DFT results

At the HSE06 level, N hopping between interstitial positions in zinc-blende indium(III) phosphide (path: the lowest for long-range travel, charge +1) (remark: a change of spin could lower the barrier; a rival form or path lies close; the same calculation in r2SCAN missed its lab check) shows a lowest principal value of the saddle's elastic dipole less the ground state's orientation average (positive if it expands the crystal) of -5.4 eV, a middle principal value of the saddle's elastic dipole less the ground state's orientation average (positive if it expands the crystal) of -2.0 eV and a highest principal value of the saddle's elastic dipole less the ground state's orientation average (positive if it expands the crystal) of 4.6 eV.
According to PBEsol, Ag hopping between interstitial positions in alpha-quartz germanium oxide [No. 152] (path: the lowest for long-range travel along one line, charge +1) (remark: not checked against measurements) has a lowest principal value of the saddle's elastic dipole less the ground state's orientation average (positive if it expands the crystal) of -3.0 eV, a middle principal value of the saddle's elastic dipole less the ground state's orientation average (positive if it expands the crystal) of 0.4 eV and a highest principal value of the saddle's elastic dipole less the ground state's orientation average (positive if it expands the crystal) of 4.2 eV.
At the r2SCAN level, Ga migration by the vacancy mechanism in cubic Sc2O3 [Ia-3] (path: the lowest for long-range travel, on Sc's site, paired with a vacancy of Sc, charge -3) (remark: a rival form or path lies close; not checked against measurements) shows a lowest principal value of the saddle's elastic dipole less the ground state's orientation average (positive if it expands the crystal) of -9.7 eV, a middle principal value of the saddle's elastic dipole less the ground state's orientation average (positive if it expands the crystal) of -2.8 eV and a highest principal value of the saddle's elastic dipole less the ground state's orientation average (positive if it expands the crystal) of 4.5 eV.
At the r2SCAN level, diffusion of the Ta_Sn-V_Sn complex in rutile stannic oxide (path: the lowest for long-range travel along one line, charge -3) (remark: not checked against measurements) shows a lowest principal value of the saddle's elastic dipole less the ground state's orientation average (positive if it expands the crystal) of -10.8 eV, a middle principal value of the saddle's elastic dipole less the ground state's orientation average (positive if it expands the crystal) of -6.1 eV and a highest principal value of the saddle's elastic dipole less the ground state's orientation average (positive if it expands the crystal) of 18.3 eV.
At the r2SCAN level, Cl hopping between interstitial positions in sinoite (disilicon dinitride oxide) (path: the lowest for long-range travel along one line, charge +1) (remark: not checked against measurements) shows a lowest principal value of the saddle's elastic dipole less the ground state's orientation average (positive if it expands the crystal) of -6.4 eV, a middle principal value of the saddle's elastic dipole less the ground state's orientation average (positive if it expands the crystal) of -0.1 eV and a highest principal value of the saddle's elastic dipole less the ground state's orientation average (positive if it expands the crystal) of 3.6 eV.
At the RPBE level, He hopping between interstitial positions in WC-type tantalum mononitride (path: the lowest for long-range travel along one line) (remark: not checked against measurements) shows a lowest principal value of the saddle's elastic dipole less the ground state's orientation average (positive if it expands the crystal) of -3.6 eV, a middle principal value of the saddle's elastic dipole less the ground state's orientation average (positive if it expands the crystal) of 2.3 eV and a highest principal value of the saddle's elastic dipole less the ground state's orientation average (positive if it expands the crystal) of 2.3 eV.
At the PBEsol level, Mn migration by the interstitial mechanism in cubic Y2O3 [Ia-3] (path: the lowest for long-range travel, charge +3) (remark: depends on the cell's size; a rival form or path lies close; the supercell may bias an open shell's anisotropy; not checked against measurements) shows a lowest principal value of the saddle's elastic dipole less the ground state's orientation average (positive if it expands the crystal) of -16.0 eV, a middle principal value of the saddle's elastic dipole less the ground state's orientation average (positive if it expands the crystal) of -3.1 eV and a highest principal value of the saddle's elastic dipole less the ground state's orientation average (positive if it expands the crystal) of 7.4 eV.
According to r2SCAN, F hopping between interstitial positions in gallium antimonide-I (path: the lowest for long-range travel, charge -1) (remark: not checked against measurements) has a lowest principal value of the saddle's elastic dipole less the ground state's orientation average (positive if it expands the crystal) of -3.9 eV, a middle principal value of the saddle's elastic dipole less the ground state's orientation average (positive if it expands the crystal) of 2.4 eV and a highest principal value of the saddle's elastic dipole less the ground state's orientation average (positive if it expands the crystal) of 2.4 eV.